{"compound": "cubic RhPdNiAl(110)", "space_group": "F4̄3m, No. 216", "system": "film thickness 8.4 Å", "method": "r²SCAN", "mean density of states in a window of roughly ±0.2 eV centred on E_F [states/eV per atom]": 0.685, "degree of spin polarisation around E_F [%]": -66.66, "maximum local spin moment [μ_B]": 0.939}
{"compound": "tetragonal PdAu₈", "space_group": "I4/mmm, No. 139", "method": "WC", "mean density of states in a window of roughly ±0.2 eV centred on E_F [states/eV per atom]": 0.283}
{"compound": "orthorhombic Au₆Ag₂Ge(010)", "space_group": "Cmmm, No. 65", "system": "film thickness 21.1 Å", "method": "HSE", "mean density of states in a window of roughly ±0.2 eV centred on E_F [states/eV per atom]": 0.269}
{"compound": "orthorhombic Co₂Pt₂Cu", "space_group": "Imm2, No. 44", "method": "GGA-PBEsol", "mean density of states in a window of roughly ±0.2 eV centred on E_F [states/eV per atom]": 1.038, "degree of spin polarisation around E_F [%]": -60.24, "maximum local spin moment [μ_B]": 1.810}
{"compound": "tetragonal ordered PdIn₀.₅Al₀.₅(110)", "space_group": "P4/mmm, No. 123", "system": "film thickness 4.3 Å", "method": "r²SCAN", "remark": "doubtful", "mean density of states in a window of roughly ±0.2 eV centred on E_F [states/eV per atom]": 0.523}
{"compound": "monoclinic Pt₂Pd₂Sn(110)", "space_group": "C2/m, No. 12", "system": "film thickness 10.2 Å", "method": "GGA-PBEsol", "mean density of states in a window of roughly ±0.2 eV centred on E_F [states/eV per atom]": 0.797}
{"compound": "monoclinic WIrRh(010)", "space_group": "P2₁/m, No. 11", "system": "film thickness 8.7 Å", "method": "r2SCAN+SOC", "mean density of states in a window of roughly ±0.2 eV centred on E_F [states/eV per atom]": 1.004}
{"compound": "monoclinic MgCoGa₂(010)", "space_group": "P2₁/c, No. 14", "system": "film thickness 10.7 Å", "method": "GGA-PBEsol", "mean density of states in a window of roughly ±0.2 eV centred on E_F [states/eV per atom]": 0.526}
{"compound": "orthorhombic Y₂Ni₂Sn(010)", "space_group": "Immm, No. 71", "system": "film thickness 8.3 Å", "method": "r2SCAN+rVV10", "mean density of states in a window of roughly ±0.2 eV centred on E_F [states/eV per atom]": 0.800}
{"compound": "tetragonal PrFe₂Si₂(101)", "space_group": "I4/mmm, No. 139", "system": "film thickness 7.3 Å", "method": "GGA-PBEsol", "mean density of states in a window of roughly ±0.2 eV centred on E_F [states/eV per atom]": 1.932, "degree of spin polarisation around E_F [%]": 42.77, "maximum local spin moment [μ_B]": 1.801}
{"compound": "tetragonal ordered Hf₀.₆Zr₀.₄C(110)", "space_group": "I4/mmm, No. 139", "system": "film thickness 4.6 Å", "method": "r²SCAN", "mean density of states in a window of roughly ±0.2 eV centred on E_F [states/eV per atom]": 0.089}
{"compound": "trigonal YPd₂ZnGa₂", "space_group": "P3̄m1, No. 164", "method": "rev-vdW-DF2", "mean density of states in a window of roughly ±0.2 eV centred on E_F [states/eV per atom]": 0.437}
{"compound": "tetragonal La₂Cr₂CSi₂(100)", "space_group": "I4/mmm, No. 139", "system": "film thickness 9.9 Å", "method": "HSE", "mean density of states in a window of roughly ±0.2 eV centred on E_F [states/eV per atom]": 0.334, "degree of spin polarisation around E_F [%]": -25.44, "maximum local spin moment [μ_B]": 2.388}
{"compound": "cubic TiMn₂Sb(110)", "space_group": "Fm3̄m, No. 225", "system": "film thickness 4.2 Å", "method": "vdW-DF2", "remark": "doubtful", "mean density of states in a window of roughly ±0.2 eV centred on E_F [states/eV per atom]": 0.774, "degree of spin polarisation around E_F [%]": -5.77, "maximum local spin moment [μ_B]": 2.048}
{"compound": "orthorhombic MgPdGa(010)", "space_group": "Pnma, No. 62", "system": "film thickness 4.2 Å", "method": "r2SCAN+SOC", "remark": "doubtful", "mean density of states in a window of roughly ±0.2 eV centred on E_F [states/eV per atom]": 0.332}
{"compound": "Ir", "system": "(0001) thin film, around 13 Å in thickness", "method": "WC", "mean density of states in a window of roughly ±0.2 eV centred on E_F [states/eV per atom]": 1.225}